Formula  Symmetry  Method  CIELAB lightness  CIELAB a*  b*  Colour coordinate C* (CIELAB)
intermetallic TiRh4Ir  Cmmm, #65  DFT (r2SCAN)  86  1  -1  1
Y4MgRuCu2  R-3m  DFT (r2SCAN)  75  1  1  2
YNiSi (yttrium nickel silicide)  P-6m2, #187  DFT (r2SCAN)  82  -3  26  27
Ca2 Ge1 Pt1 Si2  Fmmm, #69  DFT (r2SCAN)  70  -4  -1  4
Ta4C2AsP  P-6m2  DFT (r2SCAN)  77  0.00  6  6
intermetallic Ca2Ag  Pnma, #62  DFT (r2SCAN)  88  0.00  5  5
La4Ni3O10  Cmce  r2SCAN+U  39  1  -3  3
intermetallic Ba2In3Ga4Al  P-4m2, #115  DFT (r2SCAN)  82  0.00  -3  3
intermetallic Pt8InAl2  C2/m, #12  DFT (r2SCAN)  82  0.00  4  4
CaSn2Sb2 (calcium tin antimonide)  Cmcm, #63  r2SCAN+rVV10  87  0.00  4  4
Hf4NbC4 (hafnium niobium carbide)  I4/m, #87  DFT (r2SCAN)  73  2  8  8
B1 N1 U1  Cmcm, #63  DFT (r2SCAN)  75  -1  3  3
LaAuSb  P63/mmc  r2SCAN+rVV10  76  0.00  5  5
intermetallic ZrNb6Sn6  P6/mmm, #191  DFT (r2SCAN)  77  1  4  4
InHf5S8  C2/m  DFT (r2SCAN)  54  8  -4  9
Cu6TiMoSe8  P-42m  DFT (r2SCAN)  62  -2  -4  5
intermetallic YMg5  P-62m, #189  DFT (r2SCAN)  87  -2  -2  3
intermetallic LaAu2Al5  Immm, #71  DFT (r2SCAN)  82  0.00  -3  3
intermetallic Sc4Rh5Cu  P4/mmm, #123  DFT (r2SCAN)  74  5  10  11
Sm3Ir2Si2  Cmcm  DFT (r2SCAN)  74  0.00  2  3
Ga1 O5 Sr1 Te1  C2/c, #15  DFT (r2SCAN)  37  -1  -10  10
intermetallic Ca2Pt2Zn3Ga  Cm, #8  DFT (r2SCAN)  83  0.00  10  10
WN (tungsten nitride)  Pnma, #62  DFT (r2SCAN)  80  2  6  6
intermetallic YPd6Sn  P4/mmm, #123  DFT (r2SCAN)  81  -1  3  3
N3 O2 Ti8  C2/m, #12  DFT (r2SCAN)  82  -1  1  1
intermetallic MgGa2  P63/mmc, #194  DFT (r2SCAN)  89  -1  1  1
intermetallic Ca2AgIn  P4/mmm, #123  DFT (r2SCAN)  74  8  -3  9
Sr2Zn4InGe3 (strontium zinc indium germanide)  P-4m2, #115  DFT (r2SCAN)  75  2  -6  6
BaSrCuSi3 (barium strontium copper silicide)  Fmmm, #69  DFT (r2SCAN)  69  -4  -2  4
Mg3HfPd12  P4/mmm  DFT (r2SCAN)  81  -2  -2  3
YAu8Zn2  C2/m  DFT (r2SCAN)  87  -1  6  6
intermetallic TiRuPtCu  Pmmm, #47  DFT (r2SCAN)  85  -2  -1  2